First-principles data

Task: estimate the ωB97M-V//ωB97X-D3(BJ) result for the gas-phase ion-pair formation e⁻ + Ga(MeCp)Me2 → GaMe2⁺ + MeCp⁻ + e⁻ (remark: not checked against measurements).
Answer: thermochemical threshold at 0 K 7.14 eV

Q: What does r2SCAN-D4//ωB97X-D3(BJ) give for the gas-phase dissociative electron attachment e⁻ + AlH2(tBu) → AlH(tBu) + H⁻ (remark: not checked against measurements)?
A: The thermochemical threshold at 0 K is 2.70 eV.

Q: What does B2GP-PLYP-D3(BJ)//ωB97X-D3(BJ) give for the gas-phase dissociative ionization e⁻ + LaCl2(NEtMe) → LaCl(NEtMe) + Cl⁺ + 2 e⁻ (remark: not checked against measurements)?
A: The thermochemical threshold at 0 K is 18.30 eV.

Task: estimate the PBE0-D3(BJ)//ωB97X-D3(BJ) result for the gas-phase ion-pair formation e⁻ + RhCp(C2Me2)(CO) → RhCp(C2Me2)⁻ + CO⁺ + e⁻ (C2Me2: 2-butyne) (remark: not checked against measurements).
Answer: thermochemical threshold at 0 K 14.75 eV

Q: What does PBE0-D3(BJ)//ωB97X-D3(BJ) give for the gas-phase ion-pair formation e⁻ + MgCpH → MgH⁺ + Cp⁻ + e⁻ (remark: not checked against measurements)?
A: The thermochemical threshold at 0 K is 8.87 eV.

Q: What does CCSD(T)//ωB97X-D3(BJ) give for the gas-phase ion-pair formation e⁻ + InMe2(O2CH) → InMe(O2CH)⁺ + CH3⁻ + e⁻ (remark: not checked against measurements)?
A: The thermochemical threshold at 0 K is 9.51 eV.

Q: What does PBE0-D3(BJ)//ωB97X-D3(BJ) give for the gas-phase dissociative ionization e⁻ + GeCl2(NEtMe) → GeCl(NEtMe) + Cl⁺ + 2 e⁻ (remark: not checked against measurements)?
A: The thermochemical threshold at 0 K is 15.08 eV.

Task: estimate the r2SCAN-D4//ωB97X-D3(BJ) result for the gas-phase dissociative ionization e⁻ + SiCl2(OMe2) → SiCl(OMe2) + Cl⁺ + 2 e⁻ (remark: not checked against measurements).
Answer: thermochemical threshold at 0 K 17.40 eV

Task: estimate the PBE0-D3(BJ)//ωB97X-D3(BJ) result for the gas-phase dissociative ionization e⁻ + Hf(NH2)(NMe2) → Hf(NH2) + NMe2⁺ + 2 e⁻ (remark: not checked against measurements; a ground state's spin is unsure; the ion is taken intact, though it has a lower isomer).
Answer: thermochemical threshold at 0 K 12.53 eV

Q: What does B2GP-PLYP-D3(BJ)//ωB97X-D3(BJ) give for the gas-phase dissociative ionization e⁻ + SnCl2(OH) → SnCl(OH) + Cl⁺ + 2 e⁻ (remark: not checked against measurements)?
A: The thermochemical threshold at 0 K is 14.55 eV.

Task: estimate the ωB97M-V//ωB97X-D3(BJ) result for the gas-phase dissociative ionization e⁻ + B(vinyl)3 → B(vinyl)2⁺ + C2H3 + 2 e⁻ (remark: not checked against measurements).
Answer: thermochemical threshold at 0 K 10.77 eV

Q: What does ωB97M-V//ωB97X-D3(BJ) give for the gas-phase dissociative ionization e⁻ + MgH(OMe) → MgH + OCH3⁺ (rearranged) + 2 e⁻ (remark: not checked against measurements)?
A: The thermochemical threshold at 0 K is 11.33 eV.